First-principles data

InGa$_{3}$N$_{2}$Sb$_{2}$ in Cm, no. 8, (010) surface plane, 7.6 Å thin film by HSE06 (remark: doubtful: it includes the strain energy of another functional's geometry) -> E$_{surf}$ 0.3 J/m2
InAuZrTe$_{3}$, slab model of the (010) surface, about 8 Å thick, orientation given in the ordered crystal's axes, with thallium in place of the outermost indium by MS1 -> near-Fermi-level density of states (DOS, window half-width ≈ 0.2 eV) 0.122 states/eV per atom
ramsdellite TiO$_{2}$ in Pnma, no. 62, substitutional phosphorus on the oxygen site (site 1 of 2), 1 out of 16 by LDA (remark: doubtful: it includes the strain energy of another functional's geometry) -> substitution energy 7.1 eV
Nb$_{3}$V$_{3}$Pt$_{2}$ in R32, no. 155, (10-10) surface plane, 4.0 Å thin film by HSE06 (remark: doubtful: it includes the strain energy of another functional's geometry) -> E$_{surf}$ 2.6 J/m2
La$_{2}$GeI$_{2}$ in P-3m1, no. 164, free-standing 2D crystal, 3-layer-thick film by r2SCAN+D3(BJ) (remark: doubtful) -> hole eff. mass (directional harmonic avg.) 0.434 m_0
TiCuAl$_{3}$ in P3m1, no. 156 by EAM (force field) -> V/N 18 A^3/atom
BeHg3Se2Te2 in Pmm2, Br substituting for Se (next to 4 Hg), 1 in 8 by HSE06 (remark: doubtful: it includes the strain energy of another functional's geometry) -> substitution energy 0.5 eV
Y$_{4}$RuPt$_{3}$ in P4/mmm, no. 123, (110) surface plane, 4.8 Å thin film by PBEsol -> near-Fermi-level density of states (DOS, window half-width ≈ 0.2 eV) 0.761 states/eV per atom
C14 Laves phase TiCr$_{2}$, (10-10) surface plane, 12.5 Å thin film by vdW-DF2 -> WF 4.3 eV
CuGa2Te4 in P-42m, Sb substituting for Te, 1 in 16 by PET-OMat-S (machine-learned potential) -> substitution energy 0.8 eV
Sc$_{4}$AuAg$_{2}$In in R-3m, no. 166, neutral gold-on-scandium antisite defect (14-fold site), relative to the pure elements, supercell of 32 atoms by HSE06 (remark: doubtful: it includes the strain energy of another functional's geometry) -> formation energy 0.4 eV
LaRh$_{6}$Sn$_{4}$ in P-6m2, no. 187 by HSE06 -> near-Fermi-level density of states (DOS, window half-width ≈ 0.4 eV) 0.317 states/eV per atom
orthorhombic ZnSiN$_{2}$, substitutional arsenic on the silicon site, 1 out of 8 by r2SCAN -> a-axis length 5.322 angstrom, b-axis length 6.251 angstrom, cell parameter along the c axis 5.050 angstrom, average distance from the dopant site to its 4 nearest neighbors 1.925 angstrom, relative change in volume per atom 2.165 %
ScBiS$_{2}$ in C2/c, no. 15, (010) surface plane, 9.1 Å thin film by BEEF-vdW -> near-Fermi-level density of states (DOS, window half-width ≈ 0.4 eV) 0.255 states/eV per atom
HfVN$_{2}$ in P4/mmm, no. 123 by PBEsol -> near-Fermi-level density of states (DOS, window half-width ≈ 0.4 eV) 0.763 states/eV per atom, HfN–VN mixing energy (Fm-3m endmembers as reference) 93.16 meV/atom
Zn$_{3}$Al$_{2}$Te$_{6}$ in R3, no. 146, neutral tellurium vacancy defect (site 3 of 4), relative to the pure elements, supercell of 33 atoms by HSE06 (remark: doubtful: it includes the strain energy of another functional's geometry) -> formation energy 2.7 eV